DFT results

r2SCAN meta-GGA run on InAsS (P21/m), +1.6% uniaxial strain along [100] finished: distance from sulfur to the furthest atom in its first coordination sphere = 3.024 Å
DFT (PBEsol) run on B3 magnesium selenide, under biaxial strain of -0.75% in the (110) plane finished: E(ε) − E(0) = 0.711 meV per atom, mean in-plane stress (negative in compression) = -0.551 GPa
BLYP run on Li2GeTe3 (Imm2) finished: enthalpy of formation = -0.6 eV per atom
DFT (PBEsol) run on HfZrGe (P4/nmm) finished: room-temperature resistivity = 31 uOhm cm
r2SCAN+SOC run on Ga2Al5P4As3 (R3m), at the lattice parameters of Ga2Al5P4Sb3 finished: calculated energy gap = 1.1 eV
r2SCAN0 run on ordered Sc0.5Ga0.5N (P2/m) finished: calculated E_g (direct) = 3.464 eV
TASK run on Na2Sc2S3Te (C2) finished: electron effective mass = 1.95 m_0
SCAN run on Mo2RhCu (P4/mmm), on the lattice of Mo2RhPt finished: density of electronic states g(E) within roughly 0.2 eV on either side of the Fermi level = 0.999 states/eV per atom, mean Fermi velocity ⟨v_F⟩ = 3.574 10⁵ m/s